Computed values

Crystal, Symmetry, Case, Theory, Remark, Result
zinc-blende AlAs, F-43m, "As vacancy, charge state +3, free-carrier scattering neglected, defect concentration 1 × 10²⁰ cm⁻³, T = 300 K, RTA", HSE06 (partly with r²SCAN force constants) + T-matrix and Boltzmann transport, the same calculation in r2SCAN missed its lab check on dopants that give free carriers; the defect's scattering is probably a little low; a lower structure may have been missed; this charge state may not be the stable one, cut-off frequency below which phonon modes account for 50% of the lattice heat conduction 1.3 THz; phonon mean free path (MFP) at which cumulative κ reaches 50% of the total 300 nm
Pb(OH)3⁺ + OH⁻ channel in the electron-impact ion-pair dissociation of gas-phase Pb(OH)4, -, -, PBE0-D3(BJ)//ωB97X-D3(BJ), not checked against measurements, reaction threshold energy from thermochemistry at 0 K 9.47 eV
a-Al2O3 with F coverage of 7.2 nm⁻², -, surface Al atom (bonded to 4 O; 2.9 Å below the surface's top heavy atom; one of 2 alike), PBEsol ΔSCF on r²SCAN+rVV10 geometries, "its lab check passed, but had no case like this; one small patch, and a learned potential made the glass; the surface is metastable, as it has a lower form", Al 2p3/2 binding energy shift relative to the substrate peak -0.61 eV
InGaZnO4, P2/m, "Au on Ga's site, Ga and Zn ordered in rows, charge +1, spin 1/2, about Cs symmetry", PBEsol on HSE06 geometries, -, integrated spin density summed over all Au sites 0.23 electrons; integrated spin density summed over all Ga sites 0.00 electrons; integrated spin density summed over all In sites 0.00 electrons; integrated spin density summed over all O sites 0.70 electrons; integrated spin density summed over all Zn sites 0.07 electrons